WZrO4 in #7 was studied in TASK, where its calculated energy band gap equals 0.00 eV.
Ca3InN in Pm-3m was studied in r²SCAN (remark: without LO-TO splitting), where its highest Γ-point phonon frequency equals 287 1/cm.
Cu2LiSr in #166 was studied in r²SCAN, where its V/N equals 21.2 Å3/atom.
two-layer pseudowollastonite (CaSiO3) was studied in HSE06, where its calculated minimum direct energy gap equals 6.603 eV.